Simulation summary

r2SCAN run on RuNiPtAl (F-43m) finished: enthalpy of formation = -0.19 eV/atom
HSE06 run on Pb2NiO3F (P4/nmm) finished: volume per atom = 14.0 Å³/atom
PBEsol run on Ag₃HgSe₂ (R32, no. 155) finished: electronic DOS in a window of about ±0.2 eV centered on the Fermi energy = 0.156 states/eV per atom
PBEsol run on OsRb₃S₄ (I4/mmm, no. 139) finished: electronic DOS in a window of about ±0.2 eV centered on the Fermi energy = 0.729 states/eV per atom, degree of spin polarisation around EF = 30.51 %, highest spin moment of any atom = 0.402 μ_B
PBEsol run on ordered In₀.₅Al₁.₅O₃ (C2/m, no. 12) finished: enthalpy of formation = -2.65 eV/atom
WC run on L12 Co₃Pt, in the unit cell of PtCu₃ finished: electronic DOS in a window of about ±0.2 eV centered on the Fermi energy = 1.232 states/eV per atom, average Fermi velocity = 3.194 10⁵ m/s, degree of spin polarisation around EF = -70.07 %, highest spin moment of any atom = 1.822 μ_B
MACE-MPA-0 (machine-learned potential) run on Co₃Cr (Pmmn, no. 59) finished: lowest zone-centre optic mode frequency (negative when imaginary) = 141.1 cm⁻¹
WC run on PdSn4 (Ccce), +1% uniaxial strain along [100] (remark: doubtful) finished: electronic DOS in a window of about ±0.2 eV centered on the Fermi energy = 0.418 states/eV per atom
PBEsol run on Ag₂CuIn₂ (C2/m, no. 12) finished: ρ_calc = 9.360 g/cm^3, average nearest-neighbor distance = 2.680 Å, lattice parameter a = 10.57 Å, cell parameter along the b axis = 3.069 Å, lattice parameter c = 7.233 Å, conventional unit-cell parameter β = 129.7 degrees
PBEsol run on Hg₂MgSSe₂ (P3̄m1, no. 164), in the unit cell of Cd₂MgSSe₂ finished: electronic DOS in a window of about ±0.2 eV centered on the Fermi energy = 0.398 states/eV per atom
CHGNet 0.3.0 (machine-learned potential) run on CoF₆Ga (R3̄, no. 148) finished: isotropic shear modulus μ (Hill approximation) = 18.60 GPa, VRH Young's modulus = 47.76 GPa, single-crystal elastic constant C11 = 53.28 GPa, single-crystal elastic constant C12 = 16.48 GPa, single-crystal elastic constant C13 = 33.41 GPa, single-crystal elastic constant C33 = 76.81 GPa
PBEsol run on Cs2AuRhCl6 (Fm-3m) finished: enthalpy of formation = -1.11 eV/atom